Ga₂PdI₄Br₂Cl₂ (C2/m)
functional: r²SCAN+rVV10
EFG V_zz (Ga): 6.64 ×10²¹ V/m²
asymmetry parameter of the electric field gradient at Ga: 0.73
Ga NQCC (absolute value): 27.5 MHz
highest ν_NQR(Ga): 14.9 MHz
EFG V_zz (I): -60.0 ×10²¹ V/m²
asymmetry parameter of the electric field gradient at I: 0.26

Hf2TiInC (P4/mmm)
functional: r2SCAN
EFG V_zz (Hf): -53.4 ×10²¹ V/m²
asymmetry parameter of the electric field gradient at Hf: 0.06
Hf NQCC (absolute value): 4355 MHz
highest ν_NQR(Hf): 933 MHz
EFG V_zz (Ti): -12.2 ×10²¹ V/m²
asymmetry parameter of the electric field gradient at Ti: 0.00

Ag₂SrO₂ (I4₁/amd)
functional: r2SCAN
EFG V_zz (Ag): -20.5 ×10²¹ V/m²
asymmetry parameter of the electric field gradient at Ag: 0.47
EFG V_zz (Sr): -11.6 ×10²¹ V/m²
asymmetry parameter of the electric field gradient at Sr: 0.00
Sr NQCC (absolute value): 85.8 MHz
highest ν_NQR(Sr): 14.3 MHz

FeZnCuLaO₆ (Pc)
functional: r²SCAN+U
EFG V_zz (Fe): -5.13 ×10²¹ V/m²
asymmetry parameter of the electric field gradient at Fe: 0.06

CaPd6Bi2 (P-3m1)
functional: r2SCAN
EFG V_zz (Ca): -1.31 ×10²¹ V/m²
asymmetry parameter of the electric field gradient at Ca: 0.00
Ca NQCC (absolute value): 1.29 MHz
highest ν_NQR(Ca): 0.277 MHz
EFG V_zz (Bi): 5.89 ×10²¹ V/m²
asymmetry parameter of the electric field gradient at Bi: 0.00

CaRhPdP2 (I-4m2)
functional: r2SCAN
EFG V_zz (P): 3.61 ×10²¹ V/m²
asymmetry parameter of the electric field gradient at P: 0.14

Zr₂Sc₃CaN₆ (C2/m)
functional: r2SCAN
EFG V_zz (Ca): -1.11 ×10²¹ V/m²
asymmetry parameter of the electric field gradient at Ca: 0.01
Ca NQCC (absolute value): 1.09 MHz
highest ν_NQR(Ca): 0.234 MHz
EFG V_zz (Zr): -3.11 ×10²¹ V/m²
asymmetry parameter of the electric field gradient at Zr: 0.07

Pt₄Rh₃Ni (I4/mmm)
functional: r2SCAN
EFG V_zz (Ni): -0.51 ×10²¹ V/m²
asymmetry parameter of the electric field gradient at Ni: 0.00
Ni NQCC (absolute value): 1.99 MHz
highest ν_NQR(Ni): 0.995 MHz